C vacancy near the SiO$_2$/4H-SiC(1$\bar{1}$00) interface, distance to interface 2: 2.1 Å, within 4H-SiC, site coordination: 4 Si by HSE06 (remark: one site in one model; the defect moves or rebonds away from this site; this method missed its lab check) -> isotropic Si-29 hyperfine coupling of the atom with the most spin (charge state +1) -214.4 MHz
beta-Ga$_2$O$_3$, S on the O site (S$_{\mathrm{O}}$), charge +1, spin 1/2, on the O site with 3 Ga at a mean 1.91 Å, about C1 symmetry, nucleus: O with 4 Ga at 1.89 to 2.12 Å, 2.92 Å from the atom with the most spin by HSE06 (remark: this charge is never the stable one) -> principal ¹⁷O hyperfine value (smallest in size) -7.05 MHz, principal ¹⁷O hyperfine value (middle in size) -7.31 MHz, principal ¹⁷O hyperfine value (largest in size) -20.9 MHz, core-polarization part of the isotropic ¹⁷O hyperfine coupling 3.52 MHz
the reaction SiH3N(CH3)2* → SiH2N(CH3)2* + H* on Co/Si-terminated CoSi(100) precovered with 3.2 Me-amd per nm², 1.56 nm² cell, Me-amd: N,N'-dimethylacetamidinate by RPBE//rev-vdW-DF2 (remark: the layer has a lower arrangement that the search missed; any barrier to entering the layer is left out) -> energy of the transition state relative to the gas-phase reactant 1.58 eV
an O vacancy near the interface of GeO2 on Ge(001), 2.1 Å into the amorphous GeO2 from interface 1, total charge 0, reaction: Ge-Ge + HF → Ge-F + H-Ge by RPBE (remark: one path at one site in one model; the reactants have a lower arrangement; not checked against measurements) -> forward barrier 1.90 eV, reaction energy (final less initial state) 0.41 eV
TiCpCl3 adsorbed on Si/Ti-terminated Ti5Si3(0001) by rev-vdW-DF2 (remark: this method missed its lab check; the program warned about an electronic state) -> adsorption energy (negative if bound) -2.57 eV, formation energy (against Ti(s), CH4(g), HCl(g) and H2(g)) -1.42 eV
gaseous Mg(SiMe3)Cl, name: chloro(trimethylsilyl)magnesium by binary-encounter-Bethe (BEB) theory on G0W0 levels//ωB97X-D3(BJ) (remark: not checked against measurements) -> total electron-impact ionization cross section at 70 eV 20.0 Å², total electron-impact ionization cross section at 100 eV 18.8 Å², total electron-impact ionization cross section at 200 eV 14.2 Å², total electron-impact ionization cross section at 500 eV 7.98 Å², total electron-impact ionization cross section at 1000 eV 4.75 Å²
additional strontium atom in the amorphous AlN matrix, charge state +2, averaged over the lowest-energy site in each cell by r2SCAN (remark: a learned potential made the glass) -> Bader charge of Sr 1.49 e, net spin moment 0.0 μB
vacancy on the Si site near the interface of HfO$_2$/SiO$_2$ on Si$_{0.75}$Ge$_{0.25}$(001) pseudomorphic to Si, 3.1 Å into Si$_{0.75}$Ge$_{0.25}$ from interface 1 (top (001) face of Si$_{0.75}$Ge$_{0.25}$, in contact with SiO$_2$) by TASK (remark: one site in one model; one charge is only metastable; the same calculation in HSE06 missed its lab check) -> transition level above valence band of Si0.75Ge0.25 (+1/0) -0.28 eV